Simulation summary

We ran DFT (r2SCAN) on Ca4Pt7Ge6 in Im-3m, no. 229 and found that its interband part of Im ε(ω) at a photon energy of 3 eV is 9.2 and its interband part of Im ε(ω) at a photon energy of 5 eV is 6.7. We ran DFT (r2SCAN) on niocalite Ca7NbSi4O17F and found that its linear pressure coefficient of Eg is 19.8 meV/GPa, its calculated slope of Eg versus the natural logarithm of volume is -2.01 eV, its calculated slope of the minimum direct gap vs. ln(V/V0) is -1.94 eV and its K is 102 GPa. When YMgRh4Ga2 in P4/mmm, no. 123 is calculated with DFT (r2SCAN), the unscreened Drude plasma frequency ħω_p is 3.86 eV, the ħω of the lowest plasmon is 14.82 eV, the solar absorptance of an opaque sample is 47 %, the visible light transmittance of a 10 nm film is 25 %, the width of the hyperbolic frequency range is 0.00 eV and the average imaginary part of the interband relative permittivity (800–2500 nm) is 27. We ran DFT (r2SCAN) on RhPdB in Fdd2 and found that its reflectivity at 450 nm is 48 %, its reflectivity at 550 nm is 49 %, its reflectivity at 633 nm is 52 % and its reflectivity at 650 nm is 53 %. When HfPd2Cu in I4/mmm, no. 139 is calculated with DFT (r2SCAN), the atomic volume is 15.2 Å^3/atom. When ZrIrGe in Pnma, no. 62 is calculated with DFT (r2SCAN), the reflectivity at 450 nm is 46 %, the reflectivity at 550 nm is 48 %, the reflectivity at 633 nm is 53 % and the reflectivity at 650 nm is 53 %. We ran DFT (r2SCAN) on K2AgMgF6 in P4/mmm and found that its net magnetic moment μ is 0.00 μB per atom. When NiRhPt6 in P4/mmm, no. 123 is calculated with DFT (r2SCAN), the plasma energy is 6.14 eV, the rms electron group velocity at EF is 4.34 ×10⁵ m/s, the ρ0λ product is 6.52 ×10⁻¹⁶ Ω m², the lowest plasma frequency ωp is 5.64 eV, the maximum plasma energy ħω_p is 6.37 eV and the ρ × λ (best axis) is 6.08 ×10⁻¹⁶ Ω m². When Cs3MoSe3 in C2/m, no. 12 is calculated with r2SCAN+rVV10, the electron effective mass is 2.30 m0. We ran DFT (r2SCAN) on MgZn4Ga4 in I4/mmm, no. 139 and found that its ρλ along the worst axis is 7.61 ×10⁻¹⁶ Ω m². When CuGa in C2/m, no. 12 is calculated with DFT (r2SCAN), the reflectivity at 450 nm is 72 %, the reflectivity at 550 nm is 69 %, the reflectivity at 633 nm is 66 % and the reflectivity at 650 nm is 66 %. When Nb3Sb2S6 in P63/mcm, no. 193 is calculated with DFT (r2SCAN), the principal component of the electric field gradient at the niobium site is -5.08 ×10²¹ V/m², the asymmetry parameter η of the Nb EFG tensor is 0.27, the magnitude of CQ(Nb) is 39.3 MHz, the highest-frequency Nb NQR line is 6.52 MHz, the principal component of the electric field gradient at the antimony site is 28.9 ×10²¹ V/m² and the asymmetry parameter η of the Sb EFG tensor is 0.00. We ran DFT (r2SCAN) on Sc3Ir4Al in Pmmm, no. 47 and found that its C44 is 93.3 GPa, its C55 is 105 GPa and its C66 is 102 GPa. We ran DFT (r2SCAN) on Sr3In3Al2 in Cmcm and found that its CIE 1976 lightness is 80, its CIELAB red-green coordinate a* is -2, its b* (CIELAB color) is -2 and its C* value in CIELAB color space is 3. When Cs4MgCl6 in R-3c, no. 167 is calculated with r2SCAN+rVV10, the atomic volume is 34.3 Å^3/atom. When Mg2FeTa2O8 in C2/c, no. 15 is calculated with r2SCAN+U, the C46 is -0.9 GPa.